With r²SCAN+rVV10, we obtain for a C atom (in C4H10Ga; bonded to 3 H and C; one of 2 alike) of reacted GaEt3 (split into C4H10Ga (on As) and C2H5 (on Ga)) on bare GaAs(110) (coverage 0.74 per nm²) (remark: other products may be lower) a shortest bond length C-H of 1.09 Å, a longest bond length C-H of 1.10 Å, a bond length C-C of 1.52 Å and a height above the adsorbate-free surface's top heavy atom of 2.4 Å. Calculations on a C atom (bonded to 3 H and In; C-In 2.14 Å) of intact adsorbed InMe3 on (0001) surface of AlN with three fluorine atoms for every four outermost aluminum atoms (coverage 1.00 × 10¹⁴ cm⁻²) with r²SCAN+rVV10 (remark: the slab has an unscreened polarization field; partly dissociated, with a bond stretched by over 18%; at best metastable, as a reacted form is lower; a bond of the surface opens) yield a shortest bond length C-H of 1.09 Å, a longest bond length C-H of 1.10 Å and a height above the adsorbate-free surface's top heavy atom of 0.5 Å. Calculations on a C atom (bonded to 3 H and N; C-N 1.45 Å; one of 4 alike) of intact adsorbed Hf(NMe2)4 on (0001)-oriented wurtzite-phase ZnO, surface-hydroxylated to 5.6 bridging OH groups/nm² (coverage 0.92 × 10¹⁴ cm⁻²) with r²SCAN+rVV10 (remark: the slab has an unscreened polarization field; a bond of the surface opens) yield a shortest bond length C-H of 1.09 Å, a longest bond length C-H of 1.10 Å and a height above the adsorbate-free surface's top heavy atom of 4.4 Å. With r²SCAN+rVV10, we obtain for a C atom (in CH3; bonded to 3 H, and to 3 Ta of the surface; one of 2 alike) of reacted GaMe3 (split into CH3Ga (on Ta) and 2 × CH3 (on Ta)) on bare Ta(110) (coverage 0.81 per nm²) (remark: other products may be lower) a shortest bond length C-H of 1.10 Å, a longest bond length C-H of 1.12 Å, a shortest bond length C-Ta (to the surface) of 2.42 Å, a longest bond length C-Ta (to the surface) of 2.45 Å and a height above the adsorbate-free surface's top heavy atom of 1.7 Å. Calculations on a C atom (in C3H9Si; bonded to 3 H and Si; one of 3 alike) of reacted SiMe3Cl (split into C3H9Si (on O) and Cl (on Zr)) on clean monoclinic ZrO$_{2}$(001) slab (coverage 0.93 × 10¹⁴ cm⁻²) with r²SCAN+rVV10 (remark: the surface is metastable, as it has a lower form; other products may be lower) yield a shortest bond length C-H of 1.09 Å, a longest bond length C-H of 1.10 Å, a bond length C-Si of 1.87 Å and a height above the adsorbate-free surface's top heavy atom of 2.5 Å. Calculations on a C atom (bonded to 3 H and N; C-N 1.46 Å; one of 2 alike) of intact adsorbed SiMe2(NMe2)2 on clean monoclinic HfO$_{2}$(001) slab (coverage 0.95 × 10¹⁴ cm⁻²) with r²SCAN+rVV10 (remark: the surface is metastable, as it has a lower form; a bond of the surface opens) yield a shortest bond length C-H of 1.09 Å, a longest bond length C-H of 1.10 Å and a height above the adsorbate-free surface's top heavy atom of 2.8 Å. Calculations on a C atom (in C4H12N2Zr; bonded to 3 H and N; one of 4 alike) of the adsorbed product of the step O-H* + O-Zr(NMe2)3* → (O)2Zr(NMe2)2* + HNMe2 (earlier: Zr(NMe2)4 binds at O-H and loses NMe2 as HNMe2) on hexagonal La$_{2}$O$_{3}$(0001) hydroxylated to 10.0 OH groups/nm² (coverage 0.83 × 10¹⁴ cm⁻²) with r²SCAN+rVV10 (remark: one of several forms of this termination; the surface is metastable, as it has a lower form; the product may have lower forms) yield a shortest bond length C-H of 1.10 Å, a longest bond length C-H of 1.11 Å, a bond length C-N of 1.45 Å and a height above the adsorbate-free surface's top heavy atom of 2.5 Å. With r²SCAN+rVV10, we obtain for a C atom (bonded to 3 H and N; one of 2 alike) of intact adsorbed SiH3(NMe2) on Ru(0001), with a full layer of H in fcc hollows (coverage 0.99 per nm²) a shortest bond length C-H of 1.09 Å, a longest bond length C-H of 1.10 Å, a bond length C-N of 1.46 Å and a height above the adsorbate-free surface's top heavy atom of 3.4 Å. With r²SCAN+rVV10, we obtain for a C atom (in CH3; bonded to 3 H, and to 3 W of the surface) of the adsorbed product of the step AlMe2(OiPr) → AlMe(OiPr)* + Me* on bare W(110) surface (coverage 0.88 × 10¹⁴ cm⁻²) (remark: the product may have lower forms) a shortest bond length C-H of 1.11 Å, a longest bond length C-H of 1.12 Å, a shortest bond length C-W (to the surface) of 2.27 Å, a longest bond length C-W (to the surface) of 2.42 Å and a height above the adsorbate-free surface's top heavy atom of 1.7 Å. Calculations on a C atom (in C4H13N2Si; bonded to 3 H and N; C-N 1.45 Å; one of 2 alike) of reacted SiH(NMe2)3 (split into C4H13N2Si (on Ga and N) and C2H6N (on Ga)) on bare GaN(10-10) (coverage 1.01 per nm²) with r²SCAN+rVV10 (remark: other products may be lower) yield a shortest bond length C-H of 1.09 Å, a longest bond length C-H of 1.10 Å and a height above the adsorbate-free surface's top heavy atom of 2.8 Å. Calculations on a C atom (bonded to 2 H and O, and to Si of the surface) of intact adsorbed HCHO on bare C54-TiSi2(001) (coverage 0.64 per nm²) with r²SCAN+rVV10 (remark: the thin slab distorts; the surface is metastable, as it has a lower form) yield a shortest bond length C-H of 1.09 Å, a longest bond length C-H of 1.12 Å, a bond length C-O of 1.44 Å, a bond length C-Si (to the surface) of 1.96 Å and a height above the adsorbate-free surface's top heavy atom of 1.7 Å. Calculations on a C atom (bonded to 3 H and N; C-N 1.45 Å; one of 3 alike) of intact adsorbed Hf(NEtMe)4 on α-cristobalite-type SiO$_{2}$(101) with a surface fluorine concentration of 4.9 × 10¹⁸ atoms m⁻² (coverage 0.61 × 10¹⁴ cm⁻²) with r²SCAN+rVV10 yield a shortest bond length C-H of 1.09 Å, a longest bond length C-H of 1.10 Å and a height above the adsorbate-free surface's top heavy atom of 1.4 Å.